Simulation summary

1. InGaZnO4 in the amorphous state, H atom (neighbours Ga at 1.66 Å (which has 3 O), Zn at 1.96 Å (2 O), Zn at 2.04 Å (4 O); nearest O at 2.66 and 2.67 Å) at an O vacancy holding one H (charge 0; as H on metal; the missing O was bonded to 1 Ga and 2 Zn; nearest metals Zn at 1.9 Å, Ga at 1.9 Å, Zn at 2.2 Å, Ga at 2.8 Å and Zn at 2.9 Å): LAK on r²SCAN geometries (remark: a learned potential made the glass; the structure isn't a minimum in HSE06; this form is never the stable one in HSE06) s contribution to the local spin moment in the PAW sphere 0.012 electrons
2. amorphous In-Ga-O with In:Ga = 1:5, O atom (neighbours In at 2.06 Å (which has 6 O), In at 2.08 Å (5 O), In at 2.09 Å (5 O); 2.51 Å from the defect) at interstitial H (charge 0; as H on metal; nearest metals Ga at 2.2 Å, Ga at 2.9 Å, In at 3.1 Å, Ga at 3.3 Å and Ga at 3.3 Å): LAK on r²SCAN geometries (remark: a learned potential made the glass; the structure isn't a minimum in HSE06; this form is never the stable one in HSE06) s contribution to the local spin moment in the PAW sphere 0.003 electrons, p contribution to the atom's net spin in its projector augmented-wave (PAW) sphere 0.030 electrons
3. amorphous multicomponent oxide with In, Ga and Zn cations in a mole ratio of 1:3:6, Zn atom (neighbours O at 1.87, 1.91, 1.93 and 2.24 Å; nearest metal Zn at 2.94 Å; 4.67 Å from the defect) at an O vacancy (charge +1; the missing O was bonded to 2 Ga and 2 Zn; nearest metals Ga at 1.8 Å, Zn at 2.2 Å, Zn at 2.4 Å, Ga at 3.0 Å and Zn at 3.1 Å): HSE06 on r²SCAN geometries (remark: a learned potential made the glass; it may ionize in a larger cell; this form is never the stable one in HSE06) s contribution to the local spin moment in the PAW sphere 0.007 electrons, p contribution to the atom's net spin in its projector augmented-wave (PAW) sphere 0.005 electrons, on-site d spin population (PAW sphere) 0.000 electrons
4. amorphous multicomponent oxide with In, Ga and Zn cations in a mole ratio of 2:1:1, In atom (neighbours O at 2.11, 2.15, 2.16, 2.24, 2.34 and 2.53 Å; nearest metal Ga at 3.14 Å; 2.52 Å from the defect) at interstitial H (charge 0; as H on metal; nearest metals Zn at 1.7 Å, In at 2.5 Å, Ga at 2.6 Å, In at 2.7 Å and In at 2.7 Å): r2SCAN (remark: a learned potential made the glass; this form is never the stable one in HSE06) s contribution to the local spin moment in the PAW sphere -0.004 electrons, p contribution to the atom's net spin in its projector augmented-wave (PAW) sphere -0.002 electrons, on-site d spin population (PAW sphere) 0.003 electrons